Relaxed structures from a DFT study of these cases:
- a 2-atom Ag cluster on bare CoSi2(111), ending in a Si-Co-Si trilayer
- a single Ag adatom on bare CoSi2(111), ending in a Si-Co-Si trilayer
- a 3-atom Ag cluster on bare CoSi2(111), ending in a Si-Co-Si trilayer
- a 4-atom Ag cluster on bare CoSi2(111), ending in a Si-Co-Si trilayer
- a 5-atom Ag cluster on bare CoSi2(111), ending in a Si-Co-Si trilayer
- a 6-atom Ag cluster on bare CoSi2(111), ending in a Si-Co-Si trilayer

They can include metastable forms and reference structures, such as a clean host or a free molecule. Learned potentials proposed many of the starting structures, and made any amorphous part.

A slab (AgCo27Si54), relaxed in r2SCAN+rVV10 with the first 27 atoms held:
82
Lattice="11.2586 0 0 -5.6293 9.7502 0 0 0 26.1" pbc="T T F"
Si 0 0 2
Si 3.753 0 2
Si 7.506 0 2
Si -1.876 3.25 2
Si 1.876 3.25 2
Si 5.629 3.25 2
Si -3.753 6.5 2
Si 0 6.5 2
Si 3.753 6.5 2
Co 0 2.167 2.766
Co 3.753 2.167 2.766
Co 7.506 2.167 2.766
Co -1.876 5.417 2.766
Co 1.876 5.417 2.766
Co 5.629 5.417 2.766
Co -3.753 8.667 2.766
Co 0 8.667 2.766
Co 3.753 8.667 2.766
Si 1.876 1.083 3.532
Si 5.629 1.083 3.532
Si 9.382 1.083 3.532
Si 0 4.333 3.532
Si 3.753 4.333 3.532
Si 7.506 4.333 3.532
Si -1.876 7.584 3.532
Si 1.876 7.584 3.532
Si 5.629 7.584 3.532
Si -0.009 2.171 5.037
Si 3.761 2.171 5.037
Si 7.505 2.162 5.034
Si -1.873 5.419 5.034
Si 1.876 5.418 5.025
Si 5.625 5.419 5.034
Si -3.753 8.657 5.037
Si 0.001 8.666 5.025
Si 3.752 8.666 5.025
Co 1.876 1.083 5.829
Co 7.506 4.333 5.84
Co 1.876 7.583 5.825
Co 5.634 1.077 5.863
Co 9.377 1.077 5.863
Co 0.003 4.341 5.863
Co 3.749 4.341 5.863
Co -1.868 7.583 5.863
Co 5.621 7.583 5.863
Si 0.004 0.003 6.665
Si 3.748 0.003 6.665
Si 7.505 0 6.685
Si 1.876 3.245 6.665
Si 5.631 3.251 6.652
Si 9.38 3.251 6.652
Si 0 6.5 6.685
Si 3.753 6.5 6.685
Si 7.505 6.498 6.652
Si 1.876 7.583 8.045
Si 1.876 1.083 8.115
Si 7.505 4.333 8.136
Si 5.64 1.069 8.164
Si 9.37 1.07 8.164
Si 0.006 4.35 8.164
Si 3.746 4.35 8.164
Si -1.859 7.58 8.164
Si 5.611 7.58 8.164
Co 5.631 3.251 8.937
Co 9.38 3.251 8.937
Co 7.505 6.498 8.937
Co 0.024 0.014 8.96
Co 3.728 0.014 8.96
Co 1.876 3.222 8.96
Co 0.049 6.529 9.014
Co 3.703 6.529 9.014
Co 1.876 9.693 9.014
Si -0.01 2.172 9.61
Si 3.762 2.172 9.61
Si 7.505 2.161 9.609
Si -1.872 5.42 9.609
Si 5.624 5.419 9.609
Si -3.753 8.656 9.61
Si 1.876 5.296 9.705
Si -0.105 8.727 9.705
Si 3.857 8.727 9.705
Ag 1.876 7.583 10.813

A slab (AgCo27Si54), relaxed in r2SCAN+rVV10 with the first 27 atoms held:
82
Lattice="11.2586 0 0 -5.6293 9.7502 0 0 0 26.1" pbc="T T F"
Si 0 0 2
Si 3.753 0 2
Si 7.506 0 2
Si -1.876 3.25 2
Si 1.876 3.25 2
Si 5.629 3.25 2
Si -3.753 6.5 2
Si 0 6.5 2
Si 3.753 6.5 2
Co 0 2.167 2.766
Co 3.753 2.167 2.766
Co 7.506 2.167 2.766
Co -1.876 5.417 2.766
Co 1.876 5.417 2.766
Co 5.629 5.417 2.766
Co -3.753 8.667 2.766
Co 0 8.667 2.766
Co 3.753 8.667 2.766
Si 1.876 1.083 3.532
Si 5.629 1.083 3.532
Si 9.382 1.083 3.532
Si 0 4.333 3.532
Si 3.753 4.333 3.532
Si 7.506 4.333 3.532
Si -1.876 7.584 3.532
Si 1.876 7.584 3.532
Si 5.629 7.584 3.532
Si -0.001 2.166 5.025
Si 3.753 2.157 5.039
Si 7.507 2.166 5.026
Si -1.876 5.411 5.036
Si 1.868 5.421 5.039
Si 5.638 5.421 5.039
Si -3.758 8.67 5.036
Si 0.005 8.669 5.036
Si 3.753 8.668 5.025
Co 9.382 1.083 5.826
Co 3.753 4.333 5.83
Co -1.876 7.583 5.839
Co 1.868 1.083 5.863
Co 5.638 1.083 5.863
Co -0.004 4.326 5.863
Co 7.511 4.326 5.863
Co 1.881 7.591 5.863
Co 5.625 7.591 5.864
Si -0.002 6.501 6.65
Si 0 0 6.687
Si 7.506 0 6.687
Si -1.876 3.25 6.687
Si 1.882 3.253 6.667
Si 5.625 3.252 6.667
Si -3.75 6.501 6.65
Si 3.753 6.494 6.667
Si -1.876 9.747 6.65
Si 9.383 1.083 8.046
Si 3.754 4.333 8.119
Si -1.876 7.583 8.138
Si 1.858 1.081 8.168
Si 5.649 1.081 8.168
Si -0.01 4.318 8.168
Si 7.518 4.318 8.168
Si 1.885 7.6 8.168
Si 5.623 7.6 8.168
Co -3.75 6.501 8.935
Co -0.001 6.501 8.935
Co -1.875 9.747 8.935
Co 7.557 0.028 9.018
Co 11.209 0.028 9.018
Co 9.383 3.192 9.018
Co 1.902 3.264 8.964
Co 5.606 3.263 8.963
Co 3.754 6.471 8.964
Si 3.754 2.155 9.611
Si -1.876 5.409 9.61
Si 1.868 5.422 9.611
Si 5.64 5.422 9.611
Si -3.758 8.67 9.61
Si 0.007 8.67 9.61
Si 0.106 2.227 9.712
Si 7.402 2.227 9.712
Si 3.754 8.545 9.712
Ag 9.383 1.083 10.818

A slab (AgCo27Si54), relaxed in RPBE with the first 27 atoms held:
82
Lattice="11.2586 0 0 -5.6293 9.7502 0 0 0 26.1" pbc="T T F"
Si 0 0 2
Si 3.753 0 2
Si 7.506 0 2
Si -1.876 3.25 2
Si 1.876 3.25 2
Si 5.629 3.25 2
Si -3.753 6.5 2
Si 0 6.5 2
Si 3.753 6.5 2
Co 0 2.167 2.766
Co 3.753 2.167 2.766
Co 7.506 2.167 2.766
Co -1.876 5.417 2.766
Co 1.876 5.417 2.766
Co 5.629 5.417 2.766
Co -3.753 8.667 2.766
Co 0 8.667 2.766
Co 3.753 8.667 2.766
Si 1.876 1.083 3.532
Si 5.629 1.083 3.532
Si 9.382 1.083 3.532
Si 0 4.333 3.532
Si 3.753 4.333 3.532
Si 7.506 4.333 3.532
Si -1.876 7.584 3.532
Si 1.876 7.584 3.532
Si 5.629 7.584 3.532
Si -0.008 2.171 5.068
Si 3.761 2.171 5.068
Si 7.506 2.164 5.064
Si -1.874 5.418 5.064
Si 1.876 5.415 5.057
Si 5.627 5.418 5.064
Si -3.753 8.658 5.068
Si -0.001 8.668 5.057
Si 3.754 8.668 5.057
Co 1.876 1.083 5.898
Co 5.633 1.077 5.937
Co 9.379 1.077 5.937
Co 0.004 4.34 5.937
Co 3.749 4.34 5.937
Co 7.506 4.333 5.911
Co -1.869 7.584 5.937
Co 1.876 7.583 5.898
Co 5.622 7.584 5.937
Si 0.006 0.003 6.785
Si 3.747 0.003 6.785
Si 7.506 0.002 6.794
Si 1.876 3.244 6.785
Si 5.631 3.251 6.776
Si 9.38 3.251 6.776
Si -0.002 6.499 6.794
Si 3.755 6.499 6.794
Si 7.506 6.498 6.776
Si 1.876 1.083 8.227
Si 7.506 4.333 8.249
Si 1.876 7.583 8.166
Si 5.64 1.072 8.285
Si 9.371 1.072 8.285
Si 0.004 4.349 8.285
Si 3.748 4.349 8.285
Si -1.861 7.58 8.285
Si 5.614 7.58 8.285
Co 0.032 0.018 9.13
Co 3.721 0.018 9.13
Co 1.876 3.213 9.13
Co 5.633 3.252 9.112
Co 9.379 3.252 9.112
Co 7.506 6.496 9.112
Co 0.055 6.532 9.181
Co 3.697 6.532 9.181
Co 1.876 9.686 9.181
Si -0.015 2.175 9.831
Si 3.768 2.175 9.831
Si 7.506 2.159 9.818
Si -1.869 5.421 9.818
Si 5.622 5.421 9.818
Si -3.753 8.65 9.831
Si 1.876 5.285 9.904
Si -0.114 8.733 9.904
Si 3.867 8.733 9.904
Ag 1.876 7.583 11.081

A slab (Ag2Co27Si54), relaxed in r2SCAN+rVV10 with the first 27 atoms held:
83
Lattice="11.2586 0 0 -5.6293 9.7502 0 0 0 26.1" pbc="T T F"
Si 0 0 2
Si 3.753 0 2
Si 7.506 0 2
Si -1.876 3.25 2
Si 1.876 3.25 2
Si 5.629 3.25 2
Si -3.753 6.5 2
Si 0 6.5 2
Si 3.753 6.5 2
Co 0 2.167 2.766
Co 3.753 2.167 2.766
Co 7.506 2.167 2.766
Co -1.876 5.417 2.766
Co 1.876 5.417 2.766
Co 5.629 5.417 2.766
Co -3.753 8.667 2.766
Co 0 8.667 2.766
Co 3.753 8.667 2.766
Si 1.876 1.083 3.532
Si 5.629 1.083 3.532
Si 9.382 1.083 3.532
Si 0 4.333 3.532
Si 3.753 4.333 3.532
Si 7.506 4.333 3.532
Si -1.876 7.584 3.532
Si 1.876 7.584 3.532
Si 5.629 7.584 3.532
Si -0.004 2.168 5.032
Si 3.757 2.169 5.031
Si 7.505 2.167 5.025
Si -1.876 5.417 5.024
Si 1.876 5.411 5.036
Si 5.629 5.416 5.025
Si -3.753 8.662 5.032
Si -0.005 8.669 5.036
Si 3.761 8.671 5.034
Co 1.877 1.084 5.845
Co 7.508 4.335 5.829
Co 1.881 7.586 5.832
Co 5.632 1.087 5.866
Co 9.378 1.089 5.864
Co -0.009 4.332 5.859
Co 3.758 4.334 5.866
Co -1.882 7.577 5.859
Co 5.632 7.577 5.864
Si -0.001 0 6.652
Si -1.875 3.248 6.681
Si 1.873 3.249 6.651
Si 5.631 3.251 6.665
Si -3.754 6.502 6.681
Si 0.007 6.504 6.662
Si 3.749 6.503 6.672
Si -1.879 9.748 6.651
Si 1.877 9.746 6.673
Si 7.507 4.334 8.049
Si 1.865 1.077 8.136
Si 1.882 7.587 8.117
Si 5.633 1.094 8.162
Si 9.382 1.095 8.16
Si -0.017 4.333 8.156
Si 3.764 4.331 8.162
Si -1.886 7.569 8.156
Si 5.639 7.578 8.16
Co 11.257 -0.001 8.943
Co 1.869 3.253 8.937
Co -1.877 9.742 8.937
Co 5.688 3.284 8.982
Co 9.335 3.28 9.012
Co 7.508 6.445 9.012
Co 0.028 6.517 8.955
Co 3.731 6.51 8.976
Co 1.874 9.726 8.976
Si 3.7 2.136 9.591
Si -0.005 2.167 9.605
Si 1.869 5.412 9.606
Si -3.755 8.662 9.605
Si -0.009 8.663 9.607
Si 3.76 8.671 9.617
Si 7.539 2.051 9.688
Si -1.765 5.481 9.678
Si 5.546 5.504 9.688
Ag 7.554 4.361 10.846
Ag 5.182 3.018 11.453

A slab (Ag2Co27Si54), relaxed in r2SCAN+rVV10 with the first 27 atoms held:
83
Lattice="11.2586 0 0 -5.6293 9.7502 0 0 0 26.1" pbc="T T F"
Si 0 0 2
Si 3.753 0 2
Si 7.506 0 2
Si -1.876 3.25 2
Si 1.876 3.25 2
Si 5.629 3.25 2
Si -3.753 6.5 2
Si 0 6.5 2
Si 3.753 6.5 2
Co 0 2.167 2.766
Co 3.753 2.167 2.766
Co 7.506 2.167 2.766
Co -1.876 5.417 2.766
Co 1.876 5.417 2.766
Co 5.629 5.417 2.766
Co -3.753 8.667 2.766
Co 0 8.667 2.766
Co 3.753 8.667 2.766
Si 1.876 1.083 3.532
Si 5.629 1.083 3.532
Si 9.382 1.083 3.532
Si 0 4.333 3.532
Si 3.753 4.333 3.532
Si 7.506 4.333 3.532
Si -1.876 7.584 3.532
Si 1.876 7.584 3.532
Si 5.629 7.584 3.532
Si 0.005 2.168 5.034
Si 3.754 2.167 5.026
Si 7.5 2.17 5.032
Si -1.876 5.41 5.038
Si 1.876 5.416 5.025
Si 5.629 5.415 5.025
Si -3.761 8.671 5.035
Si 0.006 8.67 5.038
Si 3.754 8.662 5.034
Co 9.381 1.084 5.844
Co 3.75 4.335 5.83
Co -1.881 7.586 5.831
Co 1.881 1.089 5.863
Co 5.626 1.088 5.868
Co 0.009 4.332 5.86
Co 7.5 4.334 5.867
Co 1.882 7.576 5.859
Co 5.627 7.576 5.863
Si 1.88 9.748 6.65
Si 0.001 0 6.65
Si -1.874 3.248 6.651
Si 1.875 3.248 6.683
Si 5.627 3.251 6.668
Si -3.748 6.503 6.674
Si -0.007 6.504 6.662
Si 3.754 6.502 6.683
Si -1.877 9.744 6.674
Si 9.394 1.076 8.139
Si 3.75 4.334 8.051
Si -1.881 7.586 8.12
Si 1.878 1.095 8.163
Si 5.625 1.094 8.166
Si 0.018 4.332 8.16
Si 7.494 4.331 8.165
Si 1.886 7.567 8.159
Si 5.62 7.577 8.163
Co 0.001 -0.001 8.942
Co -1.87 3.252 8.938
Co 1.878 9.741 8.936
Co 1.924 3.279 9.016
Co 5.568 3.284 8.989
Co 3.752 6.443 9.017
Co -3.73 6.51 8.979
Co -0.027 6.516 8.957
Co -1.873 9.724 8.979
Si 7.555 2.135 9.593
Si 0.006 2.167 9.607
Si -1.868 5.411 9.608
Si -3.761 8.671 9.619
Si 0.009 8.662 9.608
Si 3.755 8.661 9.607
Si 3.72 2.048 9.694
Si 1.766 5.48 9.684
Si 5.715 5.505 9.697
Ag 3.708 4.356 10.85
Ag 6.124 3.084 11.458

A slab (Ag2Co27Si54), relaxed in RPBE with the first 27 atoms held:
83
Lattice="11.2586 0 0 -5.6293 9.7502 0 0 0 26.1" pbc="T T F"
Si 0 0 2
Si 3.753 0 2
Si 7.506 0 2
Si -1.876 3.25 2
Si 1.876 3.25 2
Si 5.629 3.25 2
Si -3.753 6.5 2
Si 0 6.5 2
Si 3.753 6.5 2
Co 0 2.167 2.766
Co 3.753 2.167 2.766
Co 7.506 2.167 2.766
Co -1.876 5.417 2.766
Co 1.876 5.417 2.766
Co 5.629 5.417 2.766
Co -3.753 8.667 2.766
Co 0 8.667 2.766
Co 3.753 8.667 2.766
Si 1.876 1.083 3.532
Si 5.629 1.083 3.532
Si 9.382 1.083 3.532
Si 0 4.333 3.532
Si 3.753 4.333 3.532
Si 7.506 4.333 3.532
Si -1.876 7.584 3.532
Si 1.876 7.584 3.532
Si 5.629 7.584 3.532
Si 0.003 2.168 5.062
Si 3.754 2.164 5.057
Si 7.502 2.169 5.063
Si -1.877 5.411 5.066
Si 1.876 5.416 5.054
Si 5.632 5.417 5.057
Si -3.761 8.672 5.063
Si 0.005 8.67 5.067
Si 3.753 8.663 5.062
Co 1.881 1.088 5.937
Co 5.626 1.088 5.945
Co 9.382 1.084 5.915
Co 0.009 4.334 5.931
Co 3.753 4.333 5.903
Co 7.5 4.334 5.945
Co -1.882 7.587 5.9
Co 1.88 7.575 5.93
Co 5.627 7.577 5.937
Si 0.001 -0.001 6.769
Si -1.873 3.249 6.767
Si 1.874 3.248 6.788
Si 5.63 3.249 6.785
Si -3.749 6.503 6.789
Si -0.009 6.505 6.776
Si 3.754 6.503 6.788
Si -1.877 9.745 6.789
Si 1.88 9.747 6.767
Si 9.395 1.076 8.246
Si 3.753 4.333 8.171
Si -1.885 7.588 8.227
Si 1.875 1.095 8.277
Si 5.625 1.095 8.288
Si 0.016 4.334 8.271
Si 7.492 4.331 8.286
Si 1.885 7.568 8.27
Si 5.618 7.579 8.277
Co 0 0 9.112
Co -1.868 3.253 9.102
Co -3.726 6.514 9.142
Co -0.037 6.522 9.118
Co -1.875 9.718 9.143
Co 1.879 9.738 9.1
Co 1.927 3.285 9.176
Co 5.564 3.287 9.177
Co 3.75 6.437 9.177
Si 7.562 2.13 9.779
Si 0.008 2.168 9.803
Si -1.868 5.408 9.815
Si -3.766 8.675 9.83
Si 0.013 8.665 9.818
Si 3.755 8.659 9.804
Si 3.71 2.04 9.886
Si 1.753 5.488 9.869
Si 5.718 5.518 9.893
Ag 3.688 4.365 11.111
Ag 6.191 3.106 11.72

A slab (Ag3Co27Si54), relaxed in r2SCAN+rVV10 with the first 27 atoms held:
84
Lattice="11.2586 0 0 -5.6293 9.7502 0 0 0 26.1" pbc="T T F"
Si 0 0 2
Si 3.753 0 2
Si 7.506 0 2
Si -1.876 3.25 2
Si 1.876 3.25 2
Si 5.629 3.25 2
Si -3.753 6.5 2
Si 0 6.5 2
Si 3.753 6.5 2
Co 0 2.167 2.766
Co 3.753 2.167 2.766
Co 7.506 2.167 2.766
Co -1.876 5.417 2.766
Co 1.876 5.417 2.766
Co 5.629 5.417 2.766
Co -3.753 8.667 2.766
Co 0 8.667 2.766
Co 3.753 8.667 2.766
Si 1.876 1.083 3.532
Si 5.629 1.083 3.532
Si 9.382 1.083 3.532
Si 0 4.333 3.532
Si 3.753 4.333 3.532
Si 7.506 4.333 3.532
Si -1.876 7.584 3.532
Si 1.876 7.584 3.532
Si 5.629 7.584 3.532
Si 0.001 2.172 5.047
Si 3.754 2.171 5.041
Si 7.496 2.173 5.044
Si -1.881 5.421 5.04
Si 1.877 5.423 5.041
Si 5.623 5.418 5.04
Si -3.755 8.668 5.04
Si -0.007 8.668 5.041
Si 3.749 8.662 5.044
Co 1.879 1.09 5.837
Co 5.621 1.086 5.847
Co 9.373 1.085 5.834
Co 0.001 4.344 5.836
Co 3.748 4.338 5.843
Co 7.494 4.343 5.841
Co -1.885 7.587 5.846
Co 1.867 7.587 5.847
Co 5.625 7.58 5.84
Si -0.003 0.004 6.603
Si 3.744 0.002 6.633
Si 7.494 0.004 6.622
Si -1.883 3.261 6.602
Si 1.869 3.256 6.627
Si 5.62 3.255 6.633
Si -0.012 6.508 6.634
Si 3.744 6.505 6.632
Si 7.498 6.506 6.642
Si 1.875 1.088 8.123
Si 5.612 1.087 8.138
Si 9.372 1.092 8.113
Si 3.74 4.341 8.135
Si 7.491 4.347 8.13
Si -0.009 4.351 8.123
Si -1.889 7.59 8.137
Si 1.858 7.588 8.138
Si 5.621 7.586 8.129
Co -0.001 0.005 8.887
Co 3.736 0.006 8.935
Co 7.505 0.014 8.919
Co -1.884 3.269 8.885
Co 1.86 3.256 8.928
Co 5.618 3.258 8.929
Co -0.015 6.503 8.936
Co 3.741 6.51 8.929
Co 7.494 6.508 8.949
Si -0.001 2.183 9.564
Si 3.739 2.177 9.578
Si 7.481 2.183 9.583
Si -1.895 5.425 9.594
Si 1.865 5.426 9.58
Si 5.613 5.425 9.582
Si -3.769 8.674 9.594
Si -0.01 8.678 9.576
Si 3.739 8.664 9.583
Ag 10.728 0.266 11.389
Ag 9.328 2.693 11.389
Ag 9.643 1.258 13.605

A slab (Ag3Co27Si54), relaxed in r2SCAN+rVV10 with the first 27 atoms held:
84
Lattice="11.2586 0 0 -5.6293 9.7502 0 0 0 26.1" pbc="T T F"
Si 0 0 2
Si 3.753 0 2
Si 7.506 0 2
Si -1.876 3.25 2
Si 1.876 3.25 2
Si 5.629 3.25 2
Si -3.753 6.5 2
Si 0 6.5 2
Si 3.753 6.5 2
Co 0 2.167 2.766
Co 3.753 2.167 2.766
Co 7.506 2.167 2.766
Co -1.876 5.417 2.766
Co 1.876 5.417 2.766
Co 5.629 5.417 2.766
Co -3.753 8.667 2.766
Co 0 8.667 2.766
Co 3.753 8.667 2.766
Si 1.876 1.083 3.532
Si 5.629 1.083 3.532
Si 9.382 1.083 3.532
Si 0 4.333 3.532
Si 3.753 4.333 3.532
Si 7.506 4.333 3.532
Si -1.876 7.584 3.532
Si 1.876 7.584 3.532
Si 5.629 7.584 3.532
Si 0.001 2.167 5.021
Si 3.752 2.167 5.021
Si 7.506 2.16 5.032
Si -1.874 5.415 5.029
Si 1.877 5.416 5.021
Si 5.627 5.416 5.03
Si -3.753 8.669 5.029
Si 0.005 8.67 5.033
Si 3.748 8.67 5.033
Co 1.876 1.09 5.848
Co 0.006 4.33 5.848
Co 3.747 4.33 5.848
Co 5.623 1.087 5.868
Co 9.389 1.087 5.869
Co 7.506 4.326 5.853
Co -1.871 7.587 5.853
Co 1.877 7.576 5.868
Co 5.623 7.587 5.853
Si 7.505 0 6.652
Si 1.877 3.25 6.683
Si 5.634 3.251 6.678
Si 9.378 3.251 6.678
Si -3.753 6.5 6.651
Si -0.003 6.504 6.677
Si 3.756 6.504 6.678
Si -1.875 9.746 6.677
Si 5.628 9.746 6.678
Si 1.877 1.097 8.085
Si 0.012 4.327 8.085
Si 3.742 4.327 8.087
Si 7.506 4.327 8.143
Si -1.87 7.587 8.143
Si 5.624 7.587 8.143
Si 5.624 1.086 8.163
Si 9.388 1.087 8.164
Si 1.876 7.578 8.163
Co 7.506 0 8.945
Co -3.753 6.5 8.937
Co -1.866 3.28 9.003
Co 5.62 3.279 9.001
Co -0.019 6.477 9.001
Co 3.773 6.478 9.002
Co -5.598 9.745 9.003
Co -1.906 9.745 9.001
Co 1.876 3.25 9.064
Si 7.506 2.162 9.602
Si -1.964 5.468 9.649
Si 5.715 5.466 9.646
Si -3.752 8.566 9.649
Si 0.004 8.669 9.601
Si 3.749 8.67 9.602
Si -0.089 2.115 9.667
Si 3.842 2.117 9.664
Si 1.878 5.519 9.664
Ag 1.878 1.039 10.868
Ag -0.038 4.357 10.869
Ag 3.792 4.356 10.871

A slab (Ag3Co27Si54), relaxed in r2SCAN+rVV10 with the first 27 atoms held:
84
Lattice="11.2586 0 0 -5.6293 9.7502 0 0 0 26.1" pbc="T T F"
Si 0 0 2
Si 3.753 0 2
Si 7.506 0 2
Si -1.876 3.25 2
Si 1.876 3.25 2
Si 5.629 3.25 2
Si -3.753 6.5 2
Si 0 6.5 2
Si 3.753 6.5 2
Co 0 2.167 2.766
Co 3.753 2.167 2.766
Co 7.506 2.167 2.766
Co -1.876 5.417 2.766
Co 1.876 5.417 2.766
Co 5.629 5.417 2.766
Co -3.753 8.667 2.766
Co 0 8.667 2.766
Co 3.753 8.667 2.766
Si 1.876 1.083 3.532
Si 5.629 1.083 3.532
Si 9.382 1.083 3.532
Si 0 4.333 3.532
Si 3.753 4.333 3.532
Si 7.506 4.333 3.532
Si -1.876 7.584 3.532
Si 1.876 7.584 3.532
Si 5.629 7.584 3.532
Si 0.002 2.165 5.029
Si 3.753 2.166 5.021
Si 7.503 2.165 5.03
Si -1.876 5.42 5.029
Si 1.881 5.42 5.033
Si 5.624 5.42 5.032
Si -3.752 8.667 5.021
Si -0.001 8.667 5.022
Si 3.753 8.661 5.033
Co 1.882 1.08 5.848
Co 5.624 1.08 5.849
Co -1.877 7.59 5.848
Co 9.382 1.076 5.853
Co 0.006 4.337 5.853
Co 3.753 4.326 5.868
Co 7.5 4.337 5.853
Co 1.87 7.588 5.868
Co 5.636 7.587 5.869
Si 3.753 0 6.683
Si 7.511 0.001 6.677
Si 11.254 0.001 6.678
Si -1.877 3.25 6.652
Si 1.873 3.254 6.677
Si 5.633 3.254 6.677
Si 0.002 6.496 6.677
Si 3.752 6.5 6.652
Si 7.504 6.496 6.678
Si 1.889 1.077 8.085
Si 5.618 1.077 8.087
Si 9.383 1.077 8.143
Si 0.006 4.337 8.143
Si 7.5 4.337 8.143
Si -1.876 7.598 8.085
Si 3.753 4.328 8.163
Si 1.871 7.586 8.163
Si 5.635 7.587 8.164
Co -1.877 3.25 8.937
Co 3.753 6.5 8.945
Co 0.01 0.029 9.003
Co 7.497 0.029 9.001
Co 1.857 3.227 9.001
Co 5.649 3.228 9.001
Co -3.722 6.494 9.003
Co -0.03 6.495 9.001
Co 3.752 0 9.064
Si -0.087 2.218 9.648
Si 7.591 2.216 9.646
Si -1.875 5.316 9.648
Si 1.881 5.419 9.601
Si 5.625 5.42 9.601
Si 3.753 8.662 9.601
Si 3.754 2.269 9.664
Si -3.843 8.615 9.666
Si 0.09 8.617 9.664
Ag 1.839 1.107 10.868
Ag 5.668 1.106 10.871
Ag -1.875 7.54 10.868

A slab (Ag3Co27Si54), relaxed in r2SCAN+rVV10 with the first 27 atoms held:
84
Lattice="11.2586 0 0 -5.6293 9.7502 0 0 0 26.1" pbc="T T F"
Si 0 0 2
Si 3.753 0 2
Si 7.506 0 2
Si -1.876 3.25 2
Si 1.876 3.25 2
Si 5.629 3.25 2
Si -3.753 6.5 2
Si 0 6.5 2
Si 3.753 6.5 2
Co 0 2.167 2.766
Co 3.753 2.167 2.766
Co 7.506 2.167 2.766
Co -1.876 5.417 2.766
Co 1.876 5.417 2.766
Co 5.629 5.417 2.766
Co -3.753 8.667 2.766
Co 0 8.667 2.766
Co 3.753 8.667 2.766
Si 1.876 1.083 3.532
Si 5.629 1.083 3.532
Si 9.382 1.083 3.532
Si 0 4.333 3.532
Si 3.753 4.333 3.532
Si 7.506 4.333 3.532
Si -1.876 7.584 3.532
Si 1.876 7.584 3.532
Si 5.629 7.584 3.532
Si 0.005 2.165 5.031
Si 3.749 2.167 5.033
Si 7.506 2.159 5.04
Si -1.869 5.423 5.043
Si 1.887 5.425 5.029
Si 5.616 5.427 5.036
Si -3.754 8.669 5.033
Si 0.006 8.667 5.033
Si 3.754 8.659 5.028
Co 9.387 1.068 5.842
Co 0.017 4.341 5.839
Co 7.496 4.338 5.839
Co -1.871 7.589 5.849
Co 1.875 1.083 5.858
Co 5.626 1.081 5.855
Co 3.749 4.335 5.857
Co 1.882 7.585 5.851
Co 5.625 7.589 5.854
Si -1.869 3.249 6.597
Si 5.624 3.248 6.648
Si -3.752 6.51 6.646
Si 3.749 0.003 6.672
Si 7.506 -0.001 6.667
Si 1.88 3.247 6.673
Si 0.005 6.504 6.66
Si 3.754 6.501 6.677
Si -5.626 9.749 6.681
Si 9.39 1.073 8.135
Si 0.021 4.335 8.131
Si 7.506 4.337 8.126
Si -1.873 7.593 8.143
Si 1.88 7.587 8.147
Si 1.875 1.085 8.155
Si 5.625 1.08 8.152
Si 3.746 4.331 8.154
Si 5.629 7.59 8.15
Co -1.863 3.252 8.861
Co 5.642 3.258 8.943
Co -3.75 6.508 8.94
Co -0.002 0.004 8.987
Co 7.511 0.003 8.963
Co 1.87 3.25 8.976
Co 0.004 6.501 8.957
Co 3.754 6.503 8.974
Co -1.876 9.748 8.97
Si 3.757 2.17 9.625
Si 7.512 2.159 9.608
Si -1.852 5.423 9.595
Si 1.881 5.418 9.637
Si 5.61 5.423 9.637
Si -3.755 8.676 9.634
Si 0.006 8.671 9.63
Si 3.752 8.668 9.641
Si -0.012 2.171 9.658
Ag 9.13 3.351 11.392
Ag 7.506 5.663 11.404
Ag 7.838 4.163 13.572

A slab (Ag3Co27Si54), relaxed in r2SCAN+rVV10 with the first 27 atoms held:
84
Lattice="11.2586 0 0 -5.6293 9.7502 0 0 0 26.1" pbc="T T F"
Si 0 0 2
Si 3.753 0 2
Si 7.506 0 2
Si -1.876 3.25 2
Si 1.876 3.25 2
Si 5.629 3.25 2
Si -3.753 6.5 2
Si 0 6.5 2
Si 3.753 6.5 2
Co 0 2.167 2.766
Co 3.753 2.167 2.766
Co 7.506 2.167 2.766
Co -1.876 5.417 2.766
Co 1.876 5.417 2.766
Co 5.629 5.417 2.766
Co -3.753 8.667 2.766
Co 0 8.667 2.766
Co 3.753 8.667 2.766
Si 1.876 1.083 3.532
Si 5.629 1.083 3.532
Si 9.382 1.083 3.532
Si 0 4.333 3.532
Si 3.753 4.333 3.532
Si 7.506 4.333 3.532
Si -1.876 7.584 3.532
Si 1.876 7.584 3.532
Si 5.629 7.584 3.532
Si 0.007 2.171 5.044
Si 3.759 2.172 5.034
Si 7.497 2.173 5.039
Si -1.876 5.42 5.033
Si 1.884 5.42 5.034
Si 5.626 5.415 5.032
Si -3.75 8.665 5.034
Si -0.003 8.665 5.035
Si 3.754 8.656 5.039
Co 1.888 1.088 5.844
Co 9.378 1.081 5.84
Co 0.01 4.341 5.844
Co 7.499 4.342 5.848
Co 5.633 7.573 5.848
Co 5.627 1.083 5.855
Co 3.756 4.335 5.852
Co -1.878 7.583 5.856
Co 1.875 7.581 5.855
Si -1.875 3.259 6.626
Si -5.621 9.747 6.627
Si 1.872 9.747 6.649
Si 1.88 3.252 6.661
Si 5.629 3.251 6.671
Si -3.751 6.501 6.681
Si -0.002 6.503 6.671
Si 3.754 6.5 6.671
Si -1.875 9.747 6.671
Si 1.892 1.082 8.141
Si 9.385 1.084 8.131
Si 0.007 4.347 8.14
Si 7.503 4.342 8.146
Si 5.636 7.575 8.146
Si 5.623 1.081 8.156
Si 3.756 4.335 8.153
Si -1.876 7.583 8.156
Si 1.872 7.578 8.156
Co 7.517 0.006 8.943
Co -1.87 3.262 8.906
Co -5.615 9.748 8.908
Co 3.749 0 8.972
Co 1.878 3.25 8.961
Co 5.633 3.252 8.968
Co -3.752 6.5 8.988
Co -0.001 6.496 8.973
Co 3.757 6.501 8.968
Si 0.017 2.176 9.604
Si 3.757 2.169 9.637
Si 7.497 2.173 9.625
Si -1.879 5.416 9.647
Si 1.881 5.419 9.637
Si 5.629 5.416 9.644
Si -3.754 8.664 9.646
Si 0.005 8.669 9.628
Si 3.754 8.655 9.625
Ag 10.754 0.258 11.416
Ag 9.351 2.694 11.415
Ag 9.585 1.207 13.608
